Computed values

Formula & Symmetry & Theory & Remark & Result \\
\hline
orthorhombic MgIn$_{2}$GaSn$_{2}$ & Ibam & DFT (r2SCAN) & - & DOS at E$_{F}$ with SOC 0.32 per eV per atom \\
tetragonal Ho$_{5}$Co$_{2}$Bi & I4/mcm & DFT (r2SCAN) & metallic, and in good metals electrons carry most of the heat & B/G ratio 2.49; speed of longitudinal sound waves 2.98 km s⁻¹; speed of sound (transverse waves) 1.53 km s⁻¹; average acoustic velocity 1.71 km s⁻¹; Debye characteristic temperature 176 K; κ$_{ph}$,min 0.40 W/m·K \\
NaIr3B2 & P6/mmm & DFT (r2SCAN) & - & abs. cross section per particle volume (small sphere in water, 400–700 nm) 20 μm²/μm³; abs. cross section per particle volume (small sphere in water, 700–1350 nm) 7.8 μm²/μm³ \\
Lu3TlC & Pm-3m & DFT (r2SCAN) & - & CIE L* 73; color coordinate a* 2; CIELAB b* 4; chroma C* 4 \\
triclinic EuHP$_{4}$O$_{12}$ & P-1 & DFT (r2SCAN) & - & bulk modulus 33 GPa \\
orthorhombic YRuB$_{4}$ & Pbam & DFT (r2SCAN) & - & ε″ (interband, 0.5 eV) 33; ε″ (interband, 0.75 eV) 22; ε″ (interband, 1 eV) 19; ε″ (interband, 1.25 eV) 17; ε″ (interband, 1.5 eV) 13; ε″ (interband, 2 eV) 14 \\
hexagonal SrGaSbO & P6$_{3}$mc & DFT (r2SCAN) & - & bulk modulus 52 GPa \\
tetragonal MoPd$_{6}$Au & P4/mmm & DFT (r2SCAN) & - & DOS at E$_{F}$ with SOC 0.49 per eV per atom \\
C12H12CdI2N6 & P-1 & r²SCAN+rVV10 & - & in-plane m$_{e}$* 12 mₑ; electron density-of-states effective mass 6.7 mₑ; effective density of states for electrons at T = 300 K 4.4e+20 per cm³; energy separation between the two lowest conduction bands 0.66 eV; m$_{h}$ 0.83 mₑ; effective hole mass in the layer plane 0.56 mₑ \\
monoclinic Sr$_{2}$Mn(OH)$_{6}$ & P2$_{1}$/c & r²SCAN+U shifted to the HSE06 gap & - & direct optical absorption onset E$_{onset}$ at 1 μm⁻¹ 4.95 eV; calculated absorption onset energy minus bandgap 1.11 eV; direct optical absorption onset E$_{onset}$ at 10 μm⁻¹ 6.48 eV; 589 nm absorption coefficient due to k-conserving transitions 0.00 per μm; ideal solar cell efficiency η (thickness L = 0.5 μm, direct absorption) 0.0 % \\
triclinic C$_{14}$H$_{12}$N$_{6}$S$_{2}$ & P-1 & r²SCAN+rVV10 & - & energy above the hull (EAH) 275 meV per atom; cohesive energy 4.94 eV atom⁻¹; density ρ 1.55 g/cm³ \\
trigonal CsLaMgBr$_{6}$ & P-31c & r²SCAN+rVV10 shifted to the HSE06 gap & - & zero-frequency electronic refractive index 1.70; ε$_{∞}$ 2.88; refractive index at a wavelength of 589 nm 1.73; Δn(λ → ∞) 0.022; optical birefringence at 589 nm 0.025; Abbe's number 34 \\
rhombohedral TlMn(PO$_{4}$)$_{2}$ & R-3 & r²SCAN+U & - & distance between the nearest phosphorus and oxygen atoms 1.54 Å; distance between the nearest manganese and oxygen atoms 1.88 Å; distance between the nearest thallium and oxygen atoms 2.77 Å \\
orthorhombic CaNiVO(PO$_{4}$)$_{2}$ & Pnma & r²SCAN+U & - & calculated E$_{gap}$ 1.9 eV \\
orthorhombic Ir$_{2}$In$_{2}$B & Immm & DFT (r2SCAN) & - & abs. cross section per particle volume (small sphere in water, 400–700 nm) 20 μm²/μm³; abs. cross section per particle volume (small sphere in water, 700–1350 nm) 8.0 μm²/μm³ \\
BaAg4S3 & Cmcm & DFT (r2SCAN) & - & electron density-of-states effective mass 0.29 mₑ; effective density of states for electrons at T = 300 K 3.8e+18 per cm³; energy separation between the two lowest conduction bands 0.94 eV; m$_{h}$ 0.43 mₑ; m$_{h}$* (DOS) 0.69 mₑ; effective density of states for holes at T = 300 K 1.4e+19 per cm³ \\
monoclinic C$_{14}$H$_{13}$NO$_{7}$ & P2$_{1}$ & r²SCAN+rVV10 & - & mean Bader basin volume V$_{Bader}$ of C 8.9 Å^3; mean Bader basin volume V$_{Bader}$ of H 6.0 Å^3; mean Bader basin volume V$_{Bader}$ of O 16.3 Å^3; mean Bader basin volume V$_{Bader}$ of N 7.7 Å^3 \\
monoclinic Sc$_{8}$RuIr$_{2}$ & C2/m & DFT (r2SCAN) & - & calculated E$_{gap}$ 0.0 eV \\
monoclinic Ba$_{4}$Pd$_{2}$Ag & Cm & DFT (r2SCAN) & - & distance between the nearest palladium and silver atoms 3.03 Å; nearest-neighbour spacing d(Pd–Pd) 3.13 Å; distance between the nearest barium and palladium atoms 3.19 Å; distance between the nearest barium and silver atoms 3.33 Å \\
hexagonal Hf$_{2}$BSb & P6$_{3}$/mmc & DFT (r2SCAN) & - & shear modulus μ 70.6 GPa; E-modulus 180 GPa; Poisson's ratio (μ) 0.27; density ρ 11 g/cm³; bulk modulus under hydrostatic loading 131 GPa; A$_{U}$ 0.46 \\
rhombohedral Ho$_{3}$ScO$_{6}$ & R-3 & r²SCAN shifted to the HSE06 gap & 4f levels left out & direct optical absorption onset E$_{onset}$ at 1 μm⁻¹ 6.15 eV; calculated absorption onset energy minus bandgap 0.06 eV; direct optical absorption onset E$_{onset}$ at 10 μm⁻¹ 6.65 eV; 589 nm absorption coefficient due to k-conserving transitions 0.00 per μm; ideal solar cell efficiency η (thickness L = 0.5 μm, direct absorption) 0.0 % \\
rhombohedral BaLa(BO$_{3}$)$_{2}$ & R-3 & DFT (r2SCAN) & - & energy width ΔE of the hyperbolic window 0.02 eV; average interband ε₂ between 800 and 2500 nm 1.9 \\
orthorhombic SrCuGe$_{2}$ & Cmcm & DFT (r2SCAN) & - & ε″ (interband, 0.5 eV) 44; ε″ (interband, 0.75 eV) 26; ε″ (interband, 1 eV) 19; ε″ (interband, 1.25 eV) 15; ε″ (interband, 1.5 eV) 12; ε″ (interband, 2 eV) 10 \\
triclinic C$_{9}$H$_{9}$F$_{3}$N$_{4}$O$_{4}$ & P-1 & r²SCAN+rVV10 & - & energy separation between the two highest valence bands 0.06 eV \\
tetragonal CaYIr$_{4}$Ge$_{4}$ & P4/mmm & DFT (r2SCAN) & - & electron occupation of the 4p subshell per germanium atom 3.0; normalized first moment of the occupied Ge 4p projected density of states about E$_{F}$ -4.44 eV \\
hexagonal BaNi$_{3}$Ag$_{2}$ & P6/mmm & DFT (r2SCAN) & - & ε″ (interband, 0.5 eV) 42; ε″ (interband, 0.75 eV) 27; ε″ (interband, 1 eV) 34; ε″ (interband, 1.25 eV) 31; ε″ (interband, 1.5 eV) 27; ε″ (interband, 2 eV) 18 \\
triclinic LaIrO$_{5}$ & P-1 & hybrid DFT (HSE06) & - & average electron effective mass 1.00 mₑ \\
monoclinic YSb$_{2}$ & C2/m & r²SCAN+rVV10 & - & CIE L* 72; color coordinate a* 4; CIELAB b* -1; chroma C* 4 \\
tetragonal ErMgSn & I4/mmm & DFT (r2SCAN) & - & electron occupation of the 5d subshell per erbium atom 2.2; normalized first moment of the occupied Er 5d projected density of states about E$_{F}$ -1.85 eV; electron occupation of the 5s subshell per tin atom 1.4; normalized first moment of the occupied Sn 5s projected density of states about E$_{F}$ -7.56 eV; electron occupation of the 5p subshell per tin atom 3.6; normalized first moment of the occupied Sn 5p projected density of states about E$_{F}$ -2.21 eV \\
tetragonal FeSnOS & P4/nmm & DFT (r2SCAN) & - & electron occupation of the 2p subshell per oxygen atom 5.2; normalized first moment of the occupied O 2p projected density of states about E$_{F}$ -5.40 eV; electron occupation of the 3p subshell per sulfur atom 4.6; normalized first moment of the occupied S 3p projected density of states about E$_{F}$ -4.15 eV \\
tetragonal Ta$_{4}$ZnGe & P4/mcc & DFT (r2SCAN) & - & shear modulus μ 126 GPa; E-modulus 314 GPa; Poisson's ratio (μ) 0.25; density ρ 14.4 g/cm³; bulk modulus under hydrostatic loading 208 GPa; A$_{U}$ 0.13 \\
orthorhombic CaPt$_{5}$Si$_{3}$ & Cmcm & DFT (r2SCAN) & - & ε″ (interband, 3 eV) 11; ε″ (interband, 5 eV) 7.0 \\